Formula & System & Theory & Remark & Participation of the named motion in the band [%] \\
\hline
Si(001)-(2×1):H surface (termination intact outside the sites involved) & band of the rock of CH3 bonded to Si (mixed with the wag of SiH2 bonded to C and Ge; the higher in wavenumber of 2 such; 2 modes per cell) at the reacting site after the step SiH3CH3(g) → SiH2CH3* + H* (at the two atoms of one dimer (bare Ge and bare Ge)), cell area 2.4 nm² & r2SCAN+rVV10 & the product may have lower forms & 59 \\
clean β-Si$_3$N$_4$(0001) surface & band of the rock of CH3 bonded to C (mixed with the C-C stretch of CH3 bonded to C; the 3rd highest in wavenumber of 4 such; 5 modes per cell) at the reacting site after the step Hf(NEtMe)4 → Hf(NEtMe)3* + NEtMe*, cell area 1.5 nm² & r2SCAN+rVV10 & the product may have lower forms & 32 \\
a-SiO$_2$ surface at a coverage of 4.1 OH/nm² & band of the skeletal bend at N bonded to two C and Hf (mixed with the torsion of CH3 bonded to N; torsion of CH3 bonded to C; one mode per cell) at the reacting site before the step O-H* + O-Hf(NEtMe)3* → (O)2Hf(NEtMe)2* + HNEtMe (earlier: Hf(NEtMe)4 binds at O-H and loses NEtMe as HNEtMe), cell area 1.5 nm² & r2SCAN+rVV10 & one small patch, and a learned potential made the glass; less sure, as it couples to atoms that were held & 27 \\
hydroxylated α-Al2O3(0001), with 15.3 bridging OH per nm² & band of the bend of OH bonded to two Al (the 4th highest in wavenumber of 4 such; one mode per cell) at the reacting site after the step O-H* + MoOCl4 → O-MoOCl3* + HCl, 1.4 nm² cell & r2SCAN+rVV10 & the product may have lower forms; less sure, as it couples to atoms that were held & 77 \\
hydroxylated (010)-oriented β-Ga$_2$O$_3$ surface with 5.8 × 10¹⁴ terminal and 5.8 × 10¹⁴ bridging OH per cm² & band of the bend of OH bonded to two Ga (the 6th highest in wavenumber of 6 such; 2 modes per cell), cell area 1.4 nm² & r2SCAN+rVV10 & noisy force constants & 62 \\
clean GaN(10-10) & band of the antisymmetric Ga-N stretch of NH bonded to three Ga (mixed with the skeletal bend at NH bonded to three Ga; 2 modes per cell) at the reacting site after the step H2O(g) → OH* + H* (at two bonded surface atoms (bare Ga and bare N)), cell area 1.3 nm² & r2SCAN+rVV10 & the product may have lower forms; less sure, as it couples to atoms that were held & 63 \\
hydrogen-covered (100) face of Si$_{0.5}$Ge$_{0.5}$ (2×1 phase, one H bound to each dimer atom) & band of the Hf-Si stretch of Si bonded to three Ge and Hf (mixed with the motion of the slab's own bonds; Hf-Cl stretch of Cl bonded to Hf; one mode per cell) at the reacting site after the step Si-H* + HfCl4 → Si-HfCl3* + HCl, cell area 1.2 nm² & r2SCAN+rVV10 & one random arrangement of the alloy; the product may have lower forms; less sure, as it couples to atoms that were held & 45 \\
uncovered (0001) face of cobalt & band of the twist of CH2 bonded to C and S (mixed with the rock of CH3 bonded to C; the lower in wavenumber of 2 such; one mode per cell) at the reacting site after the step EtSH → SEt* + H* (EtSH dissociates at a bond to H), cell area 0.8 nm² & r2SCAN+rVV10 & the product may have lower forms & 49 \\
hydroxylated m-HfO$_2$($\bar{1}$11) (2.3 terminal OH and 2.3 μ-OH per nm²) & band of the skeletal bend at Hf bonded to seven O (mixed with the Hf-O stretch of O bonded to C and Hf; antisymmetric Hf-O stretch of O bonded to C and two Hf; one mode per cell) at the reacting site after the step O-H* + Hf(OMe)4 → O-Hf(OMe)3* + MeOH, cell area 1.3 nm² & r2SCAN+rVV10 & the product may have lower forms; less sure, as it couples to atoms that were held & 28 \\
hydroxylated (0001) face of La$_2$O$_3$ in the hexagonal phase with an areal density of 10.0 OH per nm² & band of the bend of OH bonded to two La (mixed with the bend of OH bonded to three La; the lower in wavenumber of 2 such; one mode per cell), cell area 1.2 nm² & r2SCAN+rVV10 & one of several forms of this termination & 76 \\
hydroxyl-bearing (111) face of In$_2$O$_3$ (bixbyite structure) with 3.4 OH per nm² in bridging sites & band of the skeletal bend at Si bonded to three C and O (mixed with the skeletal bend at In bonded to six O; antisymmetric In-O stretch of O bonded to two In and Si; the higher in wavenumber of 2 such; one mode per cell) at the reacting site after the step O-H* + SiMe3(NMe2) → O-SiMe3* + HNMe2, cell area 1.8 nm² & r2SCAN+rVV10 & noisy force constants; the product may have lower forms; less sure, as it couples to atoms that were held & 45 \\
hydroxylated wurtzite ZnO(10$\bar{1}$0) surface with 3.0 terminal OH, 3.0 bridging OH and 3.0 adsorbed H$_2$O per nm² & band of the rock of OH2 bonded to Zn (mixed with the wag of OH2 bonded to Zn; bend of OH bonded to three Zn; 4 modes per cell), cell area 1.3 nm² & r2SCAN+rVV10 & - & 59 \\
bare Cu(111) & band of the skeletal bend at CH bonded to two C (mixed with the skeletal bend at CH bonded to two C and Cu; skeletal bend at C bonded to two C and N; the 5th highest in wavenumber of 5 such; one mode per cell) at the reacting site after the step aniline → NHPh* + H* (aniline dissociates at a bond to H), 0.9 nm² cell & r2SCAN+rVV10 & the product may have lower forms & 41 \\
a-Ta$_2$O$_5$ surface at a coverage of 4.7 OH/nm² & band of the bend of OH bonded to Ta (the 2nd highest in wavenumber of 3 such; 2 modes per cell), cell area 1.3 nm² & r2SCAN+rVV10 & one small patch, and a learned potential made the glass & 73 \\
hydroxylated monoclinic ZrO$_2$($\bar{1}$11) (bridging OH density 4.5 nm⁻²) & band of the bend of OH bonded to Hf and Zr (mixed with the Hf-O stretch of OH bonded to Hf and Zr; the 3rd highest in wavenumber of 3 such; one mode per cell) at the reacting site after the step O-H* + HfCl4 → O-HfCl3* + HCl, cell area 1.3 nm² & r2SCAN+rVV10 & the product may have lower forms & 55 \\
clean AlN(10-10) & band of the twist of NH2 bonded to Al and N (mixed with the rock of NH2 bonded to Al and N; one mode per cell) at the reacting site after the step N2H4(g) → N2H3* + H* (at two bonded surface atoms (bare Al and bare N)), cell area 1.2 nm² & r2SCAN+rVV10 & the product may have lower forms & 71 \\